Ba3Pb2Ge7 [C2/m] by r²SCAN (remark: doubtful: the cell and its end members may not have kept one structure) → alloy formation enthalpy from the R-3m parent compounds BaPb$_{3}$ and BaGe$_{3}$ 73.02 meV atom⁻¹